Computed values

formula; space group; system; theory; remark; result
As4 Ca2 Cu1 Mn2 Ni1; I212121, No. 24; -; DFT (r2SCAN); -; "density 5.530 g/cc; ⟨d_NN⟩ 2.606 Å; unit-cell parameter a 6.019 Å; b 6.196 Å; unit-cell edge length c 19.71 Å; mean Cu–neighbor distance (4 nearest neighbors) 2.456 Å"
Cu2 Mg1 Y2; P4/mbm, No. 127; (100)-oriented surface, 7.6 Å thin film; DFT (r2SCAN); -; workfunction 3.31 eV
Mo1 Ni2; P6/mmm, No. 191; -; PET-OMat-S (machine-learned potential); -; "G_Hill 84.83 GPa; VRH-averaged elastic modulus E 226.5 GPa; single-crystal elastic constant C11 391.4 GPa; single-crystal elastic constant C12 191.6 GPa; single-crystal elastic constant C13 108.4 GPa; single-crystal elastic constant C33 460.9 GPa"
CaTlTeI; R3m; neutral Ca vacancy, 28-atom cell, from the pure elements; SevenNet-l3i5 (machine-learned potential); doubtful: it includes the strain energy of another functional's geometry; E_f 3.86 eV